Computed values

| Crystal | Case | Theory | Remark | Mo 3d core-level binding energy shift from the defect-free crystal [eV] |
|---|---|---|---|---|
| 2H-MoS₂ | hydrogen in an interstitial position neighboring hydrogen in an interstitial position, 2H polytype, at the measured lattice, charge 0, atom: Mo with 6 S at 2.38 to 2.41 Å, 4.7 Å from the defect | HSE06 ΔSCF on r²SCAN geometries | such values missed their lab check, which had only other elements | -0.03 |